Simulation summary

rev-vdW-DF2 predicts that the reaction 5 TiI4(g) + 4 SiCl4(g) + 18 H2(g) → Ti5Si4(s) + 16 HCl(g) + 20 HI(g) (remark: this method missed its lab check, putting depositions too far uphill) has an electronic contribution to the reaction energy of 27.04 eV, a reaction free energy at 200 °C with each gas at 1 bar of 19.84 eV, a reaction free energy at 300 °C with each gas at 1 bar of 18.45 eV and a reaction free energy at 400 °C with each gas at 1 bar of 17.07 eV.

r2SCAN+rVV10//rev-vdW-DF2 gives the reaction 22 HfSi(s) + Hf(CH3)2Cp2(g) → 11 HfSi2(s) + 12 HfC(s) + 8 H2(g) (remark: this method missed its lab check, putting depositions too far uphill) an electronic contribution to the reaction energy of -5.79 eV, a reaction free energy at 200 °C with each gas at 1 bar of -11.48 eV, a reaction free energy at 300 °C with each gas at 1 bar of -12.23 eV and a reaction free energy at 400 °C with each gas at 1 bar of -13.04 eV.

optB88-vdW//rev-vdW-DF2 gives the reaction Cu(hfac)(vtms)(g) + [AlI3]2(g) + 2 H2(g) → CuAl(s) + Al(hfac)I2(g) + vtms(g) + 4 HI(g) (hfac: hexafluoroacetylacetonate, vtms: vinyltrimethylsilane, SiC5H12) (remark: this method missed its lab check, putting depositions too far uphill) an electronic contribution to the reaction energy of 2.60 eV, a reaction free energy at 200 °C with each gas at 1 bar of 0.96 eV, a reaction free energy at 300 °C with each gas at 1 bar of 0.65 eV and a reaction free energy at 400 °C with each gas at 1 bar of 0.35 eV.

rev-vdW-DF2 gives the reaction 2 Ni(iPr-dad)2(g) + 3 Al(CH3CH(CH2)CH3)3(g) → Ni2Al3(s) + 9 CH3C(CH2)CH3(g) + 8 CH3CCH(g) + 8 HCN(g) + 33/2 H2(g) (iPr-dad: 1,4-diisopropyl-1,4-diazabutadiene) (remark: this method missed its lab check, putting depositions too far uphill) an electronic contribution to the reaction energy of 35.96 eV, a reaction free energy at 200 °C with each gas at 1 bar of 4.09 eV, a reaction free energy at 300 °C with each gas at 1 bar of -1.45 eV and a reaction free energy at 400 °C with each gas at 1 bar of -7.02 eV.

RPBE//rev-vdW-DF2 gives the reaction Cu(hfac)2(g) + 2 Al(CH3CH(CH2)CH3)3(g) → CuAl2(s) + 3/2 CF3CHCHC(CF3)O(g) + 6 CH3C(CH2)CH3(g) + 5/2 CO(g) + H2(g) + 3 HF(g) (hfac: hexafluoroacetylacetonate) (remark: this method missed its lab check, putting depositions too far uphill) an electronic contribution to the reaction energy of 1.83 eV, a reaction free energy at 200 °C with each gas at 1 bar of -7.44 eV, a reaction free energy at 300 °C with each gas at 1 bar of -9.19 eV and a reaction free energy at 400 °C with each gas at 1 bar of -10.93 eV.

r2SCAN+rVV10//rev-vdW-DF2 gives the reaction TiF$_{4}$(g) + 4 SiH$_{3}$CH$_{3}$(g) → TiSi$_{2}$(s) + 2 SiF$_{2}$(g) + 4 H$_{2}$(g) + 4 CH$_{4}$(g) (remark: this method missed its lab check, putting depositions too far uphill) an electronic contribution to the reaction energy of 1.16 eV, a reaction free energy at 200 °C with each gas at 1 bar of -1.51 eV, a reaction free energy at 300 °C with each gas at 1 bar of -2.05 eV and a reaction free energy at 400 °C with each gas at 1 bar of -2.60 eV.

r2SCAN+rVV10//rev-vdW-DF2 predicts that the reaction MoO2(acac)2(g) + 6 SiH4(g) → Mo(s) + 10/3 CH3CCH(g) + 6 SiO(g) + 37/3 H2(g) (acac: acetylacetonate) (remark: this method missed its lab check, putting depositions too far uphill) has an electronic contribution to the reaction energy of 16.44 eV, a reaction free energy at 200 °C with each gas at 1 bar of 5.68 eV, a reaction free energy at 300 °C with each gas at 1 bar of 3.66 eV and a reaction free energy at 400 °C with each gas at 1 bar of 1.63 eV.

RPBE//rev-vdW-DF2 gives the reaction WH2Cp2(g) + 5 HCHO(g) → W(s) + 5 C2H2(g) + 5 CO(g) + 6 H2(g) (remark: this method missed its lab check, putting depositions too far uphill) an electronic contribution to the reaction energy of 10.92 eV, a reaction free energy at 200 °C with each gas at 1 bar of 2.64 eV, a reaction free energy at 300 °C with each gas at 1 bar of 1.20 eV and a reaction free energy at 400 °C with each gas at 1 bar of -0.27 eV.

rev-vdW-DF2 predicts that the reaction Ni(Me-amd)2(g) + 2 Al(CH3)3(g) → Ni(s) + 2 Al(Me-amd)(CH3)2(g) + C2H6(g) (Me-amd: N,N'-dimethylacetamidinate) (remark: this method missed its lab check, putting depositions too far uphill) has an electronic contribution to the reaction energy of -4.56 eV, a reaction free energy at 200 °C with each gas at 1 bar of -4.15 eV, a reaction free energy at 300 °C with each gas at 1 bar of -4.09 eV and a reaction free energy at 400 °C with each gas at 1 bar of -4.03 eV.

optB88-vdW//rev-vdW-DF2 predicts that the reaction 54/13 ZrAl3(s) + Zr(CH3O)(MeCp)2(CH3)(g) → 1/3 Al2O3(s) + 2.949 Al4C3(s) + 67/13 ZrC(s) + 10 H2(g) (remark: this method missed its lab check, putting depositions too far uphill) has an electronic contribution to the reaction energy of -7.47 eV, a reaction free energy at 200 °C with each gas at 1 bar of -14.07 eV, a reaction free energy at 300 °C with each gas at 1 bar of -14.94 eV and a reaction free energy at 400 °C with each gas at 1 bar of -15.84 eV.

rev-vdW-DF2 predicts that the reaction Co(tmeda)Cl2(g) + 2/3 Al(CH3)3(g) → Co(s) + 2/3 AlCl3(g) + CH3N(CH3)CHCHN(CH3)CH3(g) + 2 CH4(g) (tmeda: tetramethylethylenediamine) (remark: this method missed its lab check, putting depositions too far uphill) has an electronic contribution to the reaction energy of -1.70 eV, a reaction free energy at 200 °C with each gas at 1 bar of -2.99 eV, a reaction free energy at 300 °C with each gas at 1 bar of -3.23 eV and a reaction free energy at 400 °C with each gas at 1 bar of -3.46 eV.

rev-vdW-DF2 gives the reaction 2 Ru(Me-amd)2(CO)2(g) + Si3H8(g) → Ru2Si3(s) + 4 CH3NCCH2(g) + 4 HCN(g) + 4 CO(g) + 10 H2(g) (Me-amd: N,N'-dimethylacetamidinate) (remark: this method missed its lab check, putting depositions too far uphill) an electronic contribution to the reaction energy of 14.22 eV, a reaction free energy at 200 °C with each gas at 1 bar of -0.55 eV, a reaction free energy at 300 °C with each gas at 1 bar of -3.13 eV and a reaction free energy at 400 °C with each gas at 1 bar of -5.73 eV.